Q: What does HSE06 hybrid DFT give for Sr3Ca5N4Se (space group Cm) (remark: doubtful: the cell and its end members may not have kept one structure)?
A: The energy relative to the composition-weighted average of Ca₈N₄Se and Sr₈N₄Se in their F4̄3m forms is -10.42 meV per atom.